PtAuAg2 in P-6m2 was studied in MS-PBEl, where its electronic DOS in a window of about ±0.2 eV centered on the Fermi energy equals 0.338 states/eV per atom and its average vF equals 9.331 10⁵ m/s.
Within SG4, the (100) face of SrZnBiSb in I4/mmm (t_film = 11.2 Å) is found to have a work function φ of 3.86 eV.